compound  space group  system  functional  calculated smallest direct gap [eV]
Ga₄AlP₃Sb₂  Cm, no. 8  (010) face, 6.1 Å thin film  HSEsol+SOC  1.065
YNbN2  Pnma  (100) surface, 5.6 Å film  HSE  0.574